Computed values

Compound	Symmetry	System	Functional	Lattice strain Δd/d0 of the (0001) planes [%]
21H-SiC	-	biaxial ε∥ = +3%, (0001) plane	DFT (r2SCAN)	-0.503
Al2PtIrMg4	P-6m2, #187	biaxial ε∥ = -2%, (0001) plane	DFT (r2SCAN)	1.510
Ga2In4N3As3	P3m1, #156	biaxial ε∥ = +1.5%, (0001) plane	DFT (r2SCAN)	-0.937
BiInCsH	P3m1, #156	biaxial ε∥ = -1%, (0001) plane	hybrid DFT (HSE06)	0.776
Pb5CdSeTe5	P3m1	-2.4% biaxial strain in the (0001) plane	hybrid DFT (HSE06)	2.240
Li3SbS3	R-3	-2% biaxial strain in the (0001) plane	DFT (r2SCAN)	1.624